Computed values

Calculations on KRaAs (Pnma) with r2SCAN+rVV10 yield a ⟨q_Bader⟩(K) of 0.72 e, a ⟨q_Bader⟩(Ra) of 1.26 e and a ⟨q_Bader⟩(As) of -1.99 e.
Calculations on NiSnAs (Pmn21) with r2SCAN meta-GGA yield a N(E_F) including spin-orbit coupling of 0.29 per eV per atom.